Simulation summary

Q: What does PBEsol on HSE06 geometries give for a complex of substitutional F on the O site and substitutional P on the Si site (F_O–P_Si) in hafnon (HfSiO4) (charge +1, spin 1/2, about Cs symmetry, nucleus: P with 3 O at 1.54 Å, part of the defect and with the most spin) (remark: this charge is never the stable one)?
A: The net unpaired spin inside the atomic Voronoi polyhedron is 0.461 electrons.

Q: What does harmonic transition-state theory on rev-vdW-DF2 give for the reaction Co(acac)2* → Co(CH3C(O)CHC(CH2)O)(acac)* + H* on Co/Si-terminated CoSi(100) precovered with 10.2 H per nm² (1.56 nm² cell, acac: acetylacetonate) (remark: this method missed its lab check on clean surfaces' barriers; may be too fast, as any rise to the separated fragments isn't counted)?
A: The log10 of the forward rate constant in s⁻¹ at 200 °C is -0.7, the log10 of the forward rate constant in s⁻¹ at 300 °C is 1.5, the log10 of the forward rate constant in s⁻¹ at 400 °C is 3.0 and the log10 of the reactive sticking coefficient at 300 °C, neglecting site blocking by the layer is -4.7.

Task: estimate the ωB97M-V//ωB97X-D3(BJ) result for gaseous Mn(CF3)(CO)5 (name: pentacarbonyl(trifluoromethyl)manganese) (remark: not checked against measurements).
Answer: adiabatic electron affinity (anion is a weakly bound complex of fragments) 0.99 eV

Q: What does HSE06 hybrid DFT give for the Ni interstitial (Ni_i) in 1T-HfS2 (remark: a lower state may be missing; a charge may not be stable; this method missed its lab check on levels)?
A: The ZPL for capture of a valence-band hole (initial charge state +1) is 1.27 eV and the dFC (hole capture, initial charge state +1) is 1.48 eV.

Task: estimate the TASK on r2SCAN geometries result for Ti-substituted InAs (F-43m, 3.12% Ti occupancy on the In site, 5.6×10²⁰ cm⁻³) (periodic array of neutral dopants, undoped r2SCAN+rVV10 lattice, site symmetry -42m, no SOC) (remark: not checked against measurements; another form is close in energy, and other methods may prefer it; one dopant per cell can't show mixed charge states).
Answer: free carriers per dopant in the host bands 0.00

Q: What does RPBE//r2SCAN+rVV10 give for the reaction Ge2H5* + H* → GeH2* + GeH4(g) (elimination from an adsorbed fragment; the group's GeH3 leaves with the other site's H, and its Ge atom bonds to that site) at the two atoms of one dimer (Ge-Ge2H5 and Ge-H) on otherwise H-terminated Si(001)-(2×1) (cell area 2.36 nm²) (remark: not checked against measurements)?
A: The activation energy, greatest rise from a minimum to a saddle point is 2.13 eV.

Task: estimate the PBEsol ΔSCF on r2SCAN+rVV10 geometries result for a Si atom (bonded to N and 3 C) of intact adsorbed SiMe3(NMe2) on bare (110) face of In0.5Ga0.5As (surface concentration Γ = 0.69 nm⁻²) (remark: not checked against measurements; the alloy is an ordered stand-in).
Answer: Si 2p3/2 XPS chemical shift vs. Si bonded to N and 3 C in gas-phase DMATMS 0.15 eV

Q: What does HSE06 on r2SCAN geometries give for an O atom (bonded to 1 In, 1 Ga and 1 Zn; 3.52 Å from the defect) at an O vacancy with one H 2.6 Å away (charge -1; as H on metal; the missing O was bonded to 1 Ga and 3 Zn; the metals nearest to the vacant site are Ga at 1.5 Å, Zn at 1.7 Å, Zn at 1.8 Å, Zn at 3.0 Å and Ga at 3.3 Å) in a-InGaZnO (In:Ga:Zn = 1:3:2) (remark: such values missed their lab check; a learned potential made the glass; metals trap two of the electrons, and in HSE06 such forms are almost never as stable as charge +1)?
A: The ¹⁷O C_Q is 5.18 MHz.